Computed values

[r²SCAN] N4Sb3Th4 [Amm2]: real part of the relative permittivity at 633 nm = 15, imaginary part of the dielectric constant at a wavelength of 633 nm = 9.7
[r2SCAN+rVV10] Cs2KNaTe2 [Ibam]: effective mass of electrons = 0.27 m₀
[r²SCAN] BeLaNPd [P4/nmm]: formation enthalpy = -1.14 eV/atom
[r²SCAN] Cs2PtPa3O12 [R-3m]: ΔE to next VB (same spin) = 0.04 eV
[r²SCAN] S4Y3 [I4/mmm]: width of the hyperbolic frequency range = 0.32 eV, mean imaginary dielectric constant ε₂ due to interband transitions at wavelengths of 800 to 2500 nm = 0.23
[r2SCAN+rVV10] C13H18ClNO2 [P-1]: electric field gradient V_zz at N = 2.95 ×10²¹ V/m², nitrogen electric field gradient (EFG) asymmetry parameter = 0.56, N quadrupolar coupling constant C_Q (absolute value) = 1.46 MHz, frequency of the uppermost N NQR line = 1.30 MHz, electric field gradient V_zz at Cl = 34.6 ×10²¹ V/m², chlorine electric field gradient (EFG) asymmetry parameter = 0.13
[r2SCAN+rVV10 shifted to the HSE06 gap] C2H8Cl6CuNZr [P21/c]: long-wavelength index of refraction = 1.81, electronic contribution to the dielectric constant = 3.28, refractive index at 589 nm = 1.86, optical anisotropy Δn in the long-wavelength limit = 0.111, birefringence at 589 nm = 0.150, constringence = 20
[r²SCAN] AsAu2Bi [R-3m]: per-atom electron population of the occupied Au(5d) states = 9.6, E_F-referenced center of mass of the occupied Au 5d partial DOS = -4.75 eV, per-atom electron population of the occupied Bi(6s) states = 1.9, E_F-referenced center of mass of the occupied Bi 6s partial DOS = -11.10 eV, per-atom electron population of the occupied Bi(6p) states = 3.1, E_F-referenced center of mass of the occupied Bi 6p partial DOS = -3.44 eV